Computed values

Formula & System & Method & Remark & Energy of the transition state less that on the clean surface, both relative to the gas [eV] \\
\hline
N$_{2}$O* → NO* + N* on Cp-precovered Ir(111) (1.9 Cp/nm²) & 1.61 nm² surface supercell & RPBE//rev-vdW-DF2 & the layer has a lower arrangement that the search missed; the barrier may be too high, as the path starts above the reactants' lowest state; counts from the reactant's rearranged layer; the top may be too high, as its layer is in a higher form than the reactant's; the clean surface's cell may differ in width & -0.06 \\